DFT results

| Formula | Symmetry | Case | Theory | Remark | Result |
|---|---|---|---|---|---|
| SrRh2Bi2 | P21/m | - | DFT (PBEsol) | - | volume 24 Å³/atom |
| TlIn$_3$Cu$_2$Cl$_4$Br$_4$ | #38 | - | DFT (PBEsol) | - | volume 25 Å³/atom |
| MoCoSi | #62 | - | AM05 | - | density of states within about 0.4 eV of the Fermi level 0.832 states/eV per atom |
| Cs2K2CdAs2 | R-3m | - | SevenNet-l3i5 (machine-learned potential) | - | volume 45 Å³/atom |
| YAl$_4$Sn | #216 | - | DFT (r2SCAN) | - | lattice constant a 7.811 Å |
| TiNb$_2$Sb | #131 | neutral Ti$_{Nb}$ defect, supercell size: 32 atoms | r2SCAN+SOC | - | density of states within about 0.4 eV of the Fermi level 1.043 states/eV per atom |
| TiNbNi$_2$Zn$_2$ | - | (10-10)-oriented film, thickness: approx. 15 Å | DFT (PBEsol) | - | density of states within about 0.2 eV of the Fermi level 0.750 states/eV per atom |
| LuAu$_3$ (1 0 0) surface | #59 | d$_{slab}$ = 4.9 Å | hybrid DFT (HSE06) | doubtful: it includes the strain energy of another functional's geometry | surface energy 0.9 J/m2 |
| Ta$_8$VMo$_3$ | #107 | - | DFT (PBEsol) | - | bulk modulus 223 GPa |
| double perovskite La$_2$FeCoO$_6$ (11-20) surface | #148 | d$_{slab}$ = 8.2 Å | DFT (PBEsol) | - | surface energy 1.1 J/m2 |
| Pd$_7$ZnAs$_2$Te$_2$ | #139 | neutral Te$_{As}$ defect, 24-atom supercell, elemental reference states | DFT (r2SCAN) | - | defect formation energy 0.1 eV |
| TaMo$_3$Se$_2$S$_4$Te$_2$ | #8 | - | HSE06+D3(BJ) | - | density of states within about 0.4 eV of the Fermi level 0.216 states/eV per atom |
| Cd$_3$STe$_2$ (0 1 0) surface | #44 | d$_{slab}$ = 13.3 Å | DFT (r2SCAN) | - | surface energy 0.3 J/m2 |
| Fe$_2$CoPt$_3$ | #65 | - | DFT (r2SCAN) | - | lattice constant a 3.818 Å; lattice constant b 11.56 Å; lattice constant c 7.466 Å; density 15.23 g/cm³; mean distance to the nearest neighbour 2.662 Å; shortest distance between two atoms 2.652 Å |
| Cu2ZnAsS4 | I-42m | P substituting for S, 1 in 16 | DFT (r2SCAN) | - | lattice constant a 5.355 Å; lattice constant c 10.69 Å; mean distance from the doped site to its 4 nearest neighbours 2.264 Å; change in volume per atom -0.700 % |
| Y5Zr3N8 | R-3m | - | DFT (r2SCAN) | - | lattice constant a 6.718 Å; lattice constant c 16.55 Å |